Computed values

HSE06 predicts that O12ReTm6 [R-3, No. 148] (remark: 4f levels left out) has a computed minimum direct energy gap of 1.63 eV and a computed E_gap with SO coupling of 1.58 eV.